r²SCAN predicts that AgAuZn₂ (#4) has a net magnetic moment μ of 0.00 μB/atom.

r²SCAN predicts that Ti₃Nb₂CN₄ (#166) has a net magnetic moment μ of 0.00 μB/atom.

r²SCAN predicts that Cs₃CuZnTe₂I₂ (#119) has a net magnetic moment μ of 0.00 μB/atom.

r2SCAN+rVV10 gives GeIr₂S₃ (#4) a net magnetic moment μ of 0.00 μB/atom.

r²SCAN predicts that CoNi (#51) has a net magnetic moment μ of 1.32 μB/atom. In the lab, Co0.5Ni0.5 (alloy, fcc, Fm-3m) shows a saturation moment per atom of 1.173 μB (298 K).

HSE06 predicts that layered hexagonal MgMoN₂ has a net magnetic moment μ of 0.00 μB/atom.

r2SCAN+U gives CsCu₂VO₄ (#122) a net magnetic moment μ of 0.00 μB/atom.

r²SCAN predicts that LiOsPt (#156) has a net magnetic moment μ of 0.00 μB/atom.

r²SCAN gives Ba2ZnN2 (I4/mmm) a net magnetic moment μ of 0.00 μB/atom.

r2SCAN+rVV10 predicts that Na₃W₂O₇ (#36) has a net magnetic moment μ of 0.00 μB/atom.

r²SCAN gives Cs₂HfWB₂O₉ (#33) a net magnetic moment μ of 0.00 μB/atom.

r2SCAN+rVV10 gives Sb3AsO6 (Pc) a net magnetic moment μ of 0.00 μB/atom.

r²SCAN gives SmPN2 (Pmmn) (remark: 4f moments left out) a net magnetic moment μ of 0.00 μB/atom.

r²SCAN predicts that Ca2SnO4 (Pmc21) has a net magnetic moment μ of 0.00 μB/atom.

vdW-DF-cx gives ScInSe₂ (#166) a net magnetic moment μ of 0.00 μB/atom.

r²SCAN predicts that SrWSiN₄ (#1) has a net magnetic moment μ of 0.00 μB/atom.

r²SCAN predicts that YMgSi (#194) has a net magnetic moment μ of 0.00 μB/atom.

vdW-DF-cx predicts that 3R-MoSeS has a net magnetic moment μ of 0.00 μB/atom.

r2SCAN+U+rVV10 gives V₂O₅ (#12) a net magnetic moment μ of 0.00 μB/atom.

r2SCAN+rVV10 predicts that Sb₂TeS₂ (#6) has a net magnetic moment μ of 0.00 μB/atom.

HSEsol gives BaCuBSe₃ (#4) a net magnetic moment μ of 0.00 μB/atom.

r2SCAN+rVV10 gives BaCu₂SiTe₄ (#152) a net magnetic moment μ of 0.00 μB/atom.

r2SCAN+U gives macedonite (PbTiO₃) a net magnetic moment μ of 0.00 μB/atom.

r2SCAN+rVV10 predicts that KLiBa₂Ag₂Po₂Te₄ (#59) has a net magnetic moment μ of 0.00 μB/atom.

r2SCAN+rVV10 predicts that Sn₂SbSe (#166) has a net magnetic moment μ of 0.00 μB/atom.

r2SCAN+U predicts that Sr₃NiO₄ (#47) has a net magnetic moment μ of 0.00 μB/atom.

r2SCANh gives MnV₅O₁₂ (#5) a net magnetic moment μ of 0.44 μB/atom.

r²SCAN gives Hf₂SnB (#194) a net magnetic moment μ of 0.00 μB/atom.

PBEsol gives Ga (Pnnm) a net magnetic moment μ of 0.00 μB/atom.

PBEsol gives Pd₂Ag₁₁Zn₇ (#123) a net magnetic moment μ of 0.00 μB/atom.

PBEsol gives Sr₂AgSc₂Ge₂VO₁₂ (#142) a net magnetic moment μ of 0.00 μB/atom.

r²SCAN gives LaCu₂O₄ (#12) a net magnetic moment μ of 0.00 μB/atom.